DFT results

H_i near the a-HfO2/a-InGa3Zn2O8 interface, host a-InGa3Zn2O8, depth from interface 1: 0.9 Å, bonded neighbors: 1 O at q = +1, 1 O at q = -1 by TASK (remark: one site in one model; includes a wider rearrangement of the stack; the H stays a proton, with its electrons on the stack's own atoms; the same calculation in HSE06 missed its lab check) => defect effective U parameter centered on charge state 0 -2.32 eV
neutral Ga–As bond hydrolysis in Ga(OH)2(H2O)–AsH2 (GaAs cluster model) in water, pure-water hydrolysis, 4 explicit water molecules added by PBE0-D3(BJ)/SMD//B3LYP-D4 (remark: this method missed its lab check; includes the metal's uptake of water; the metal may hold too few waters) => relative Gibbs energy of the pre-reactive complex (25 °C, separated reactants as zero) -14.9 kJ mol⁻¹, ΔG‡ of the first step (H transfer) measured from the separated reactants at 25 °C 56.9 kJ mol⁻¹, free-energy change at 25 °C from the separated reactants to the intermediate with the bond unbroken and no new group besides water on the metal 31.1 kJ mol⁻¹, Gibbs energy ΔG of the post-reactive complex relative to the reactants at infinite separation (25 °C) 6.7 kJ mol⁻¹
a free-standing (001) film of 4 cation layers cut from polar orthorhombic (Pca21) ZrO2, polar axis c, with 1 × (F⁻ added on the positive face and O replaced by F on the negative face) per 27 Å² cell by r²SCAN+rVV10 (remark: not checked against measurements) => average cation Bader charge in cation layer 1 (counted from the positive polar surface) 2.65 e, average cation Bader charge in cation layer 2 (counted from the positive polar surface) 2.68 e, average cation Bader charge in cation layer 3 (counted from the positive polar surface) 2.68 e, average cation Bader charge in cation layer 4 (counted from the positive polar surface) 2.65 e
reaction of adsorbed MoO2(NH2)Cl2 with adsorbed H to produce adsorbed MoO2(NH2)Cl and HCl on the Mo/N-terminated (001) surface of β-Mo2N by harmonic transition-state theory on rev-vdW-DF2 (remark: this method missed its lab check on barriers; close to its periodic image, so may depend on the cell's size; only an estimate, as no saddle converged) => log10 k_fwd (s⁻¹ per site, unit coverages) at 200 °C -3.8, log10 k_fwd (s⁻¹ per site, unit coverages) at 300 °C -0.6, log10 k_fwd (s⁻¹ per site, unit coverages) at 400 °C 1.6, log10 kb (s⁻¹ per site, unit coverages) at 300 °C 5.9
ordered Mg0.25Zn0.75Se (P-43m, #215), lithium interstitial defect (Li_i), atomically ordered alloy by DD-RSH-CAM (remark: this charge state isn't settled) => nearest-neighbour Li–Se distance, charge state +1 2.43 Å
clean Ru(0001), reaction [C2H5S]* + HfCl4 → Cl* + [C2H5S]HfCl3 at a full inhibitor layer of ethanethiol (bound by EtSH → C2H5S* + ½ H2; 6.3 per nm²), less one molecule per cell,, 1.57 nm² supercell by optB88-vdW//r²SCAN+rVV10 (remark: not checked against measurements) => overall energy change of reaction from isolated reactants to isolated products 1.20 eV
dissociation of adsorbed AlH2F into adsorbed AlHF and H on the Al/Co-terminated CoAl(110) surface by harmonic transition-state theory on r²SCAN+rVV10//rev-vdW-DF2 (remark: the same calculation in rev-vdW-DF2 missed its lab check on barriers; the slab's lower magnetic state isn't used) => log10 of the forward rate constant in s⁻¹ at 200 °C 13.0, log10 of the forward rate constant in s⁻¹ at 300 °C 13.1, log10 of the forward rate constant in s⁻¹ at 400 °C 13.1, log10 kb (s⁻¹ per site, unit coverages) at 300 °C 11.7, log10 of the reaction probability per gas-surface collision at 300 °C 0.0
near-interfacial V_O in an amorphous HfO2/InGaZn4O7 bilayer, both layers amorphous, a-InGaZn4O7 side, 4.0 Å from interface 2, local coordination 1 Ga + 2 Zn by DFT-HSE06 (remark: one site in one model; a metastable level; the glass itself may hold the carrier; this method missed its lab check) => ε(+1/0) − E_VBM, a-InGaZn4O7 2.20 eV, depth of the (+1/0) defect level below the conduction band edge of amorphous InGaZn4O7 0.27 eV, ε(+1/0) − E_VBM, a-HfO2 2.23 eV, depth of the (+1/0) defect level below the conduction band edge of amorphous HfO2 3.32 eV